DFT (PBEsol) gives the band of the O-H stretch of weakly hydrogen-bonded OH bonded to Si (the higher in wavenumber of 2 such; one mode per cell) at the reacting site before the step O-HfBr3* + H → O-HfBr2* + HBr (earlier: HfBr4 binds at O-H and loses Br as HBr) on α-cristobalite SiO<sub>2</sub>(101) surface with 4.9 single silanol groups per nm² (1.6 nm² cell) (remark: such values missed their lab check in r2SCAN+rVV10) an ω<sub>harm</sub> of 3534 cm^-1.

DFT (PBEsol) predicts that the band of the C-H stretch of CH bonded to two C and Hf (10 modes per cell) at the reacting site after the step O-H* + HfCp2Cl2 → O-Hf(C5H5)2Cl* + HCl on hydroxylated monoclinic HfO<sub>2</sub>(-111) slab carrying 2.3 bridging and 2.3 terminal OH groups per square nanometer (1.3 nm² cell) (remark: such values missed their lab check in r2SCAN+rVV10; the product may have lower forms) has a harmonic vibrational frequency (intensity-weighted average) of 3121 cm^-1.